Calculated properties

[DFT (r2SCAN)] α-quartz SiO2 (P3221), C on O's site next to C on Si's site, charge 0, C1 symmetry: bond length C-C (at the defect) = 1.361 Å, mean distance from C to 2 O neighbours (for the defect's C nearest to O) = 1.333 Å, net spin moment = 0 μB
[HSE06 at r²SCAN's lattice] 4H-CSi (P63mc, hexagonal), (C_{Si}–Mg_{Si}) defect complex, 0 charge state in 4H, slightly distorted from Cs to C1 symmetry (remark: the ground state's spin is unsure): bond length C-C (the shortest at the defect) = 1.417 Å
[r²SCAN+rVV10] bare (-111) surface of monoclinic HfO2, C atom (bonded to 2 C and N) of intact adsorbed aniline, θ = 0.76 nm⁻²: bond length C-C = 1.40 Å, bond length C-N = 1.44 Å, height above the adsorbate-free surface's top heavy atom = 1.6 Å
[DFT (r2SCAN)] cubic In2O3, (C_{O}–C_{O}) defect complex, charge state +2, C2 symmetry: bond length C-C (at the defect) = 1.256 Å, net spin moment = 0 μB
[RPBE at r²SCAN's lattice] β-Ga2O3 (C2/m, monoclinic), (C_{O}–C_{O}) defect complex, net charge +2, oxygen site of coordination number 3, defect symmetry C1: bond length C-C (at the defect) = 1.258 Å
[r²SCAN+rVV10] H/Si(100)-(2×1) (1 ML, one H per dimer atom), C atom (in C8H11O2Si; bonded to 2 C and Si) of the adsorbed product of the step Si-H* + SiPh(OMe)3 → Si-SiPh(OMe)2* + MeOH, θ = 0.85 nm⁻² (remark: the product may have lower forms): bond length C-C = 1.40 Å, bond length C-Si = 1.86 Å, height above the adsorbate-free surface's top heavy atom = 3.4 Å
[HSE06 at r²SCAN's lattice] alpha-Al2O3 (R-3c), C on Al's site next to C on O's site, charge -1, C1 symmetry: bond length C-C (at the defect) = 1.321 Å
[r²SCAN+rVV10] 0.25 ML O(hcp)/Ru(0001)-(2×2), C atom (bonded to 2 C and S) of intact adsorbed PhSH, θ = 0.99 nm⁻² (remark: at best metastable, as a reacted form is lower): bond length C-C = 1.39 Å, bond length C-S = 1.78 Å, height above the adsorbate-free surface's top heavy atom = 2.1 Å
[DFT (r2SCAN)] β-Si3N4 (P63/m), C on N's site next to C on Si's site, charge -1, Cs symmetry (remark: further local modes may be missing): bond length C-C (at the defect) = 1.371 Å, net spin moment = 0 μB
[PBEsol at r²SCAN's lattice] m-O2Zr, (C_{O}–C_{O}) defect complex, net charge +2, oxygen site of coordination number 3, defect symmetry C1 (remark: the structure may be metastable in r2SCAN): bond length C-C (at the defect) = 1.260 Å